Calculated properties

At the HSEsol level, Mg₂₄HgZn₇O₃₂ [P-42m, no. 111] shows an average volume per atom of 9.4 Å^3/atom.
According to r2SCAN meta-GGA, Li3Ag2AuGa6O12 [C2/m] has an average volume per atom of 10.4 Å^3/atom.
At the r2SCAN+rVV10 level, RbYO2 [R-3m] shows an average volume per atom of 16.9 Å^3/atom.
According to r2SCAN meta-GGA, Hf₂₆Ta₄Mo₂C₁₉N₁₃ [P4/mmm, no. 123] has an average volume per atom of 11.8 Å^3/atom.
According to r2SCAN meta-GGA, Li17MnN6 [Pmmm] has an average volume per atom of 11.0 Å^3/atom.
According to HSEsol, Ba₁₆CuAl₆NbSb₈S₄₀ [Cm, no. 8] has an average volume per atom of 26.1 Å^3/atom.
According to r2SCAN meta-GGA, RuOF2 [Cc] has an average volume per atom of 11.9 Å^3/atom.
At the r2SCAN+rVV10 level, Cs₈Mg₃Cd₉Te₄S₁₂ [Pc, no. 7] shows an average volume per atom of 31.0 Å^3/atom.
According to r2SCAN meta-GGA, MoC [I41md] has an average volume per atom of 10.3 Å^3/atom.
According to r2SCAN+rVV10, RbAsS₆ [P2₁/m, no. 11] has an average volume per atom of 26.9 Å^3/atom.
According to r2SCAN meta-GGA, PdPtHgPb [Cmcm, no. 63] has an average volume per atom of 19.6 Å^3/atom.
At the r2SCAN meta-GGA level, Ti₂Ta₂SiB₆ [P-6m2, no. 187] shows an average volume per atom of 10.0 Å^3/atom.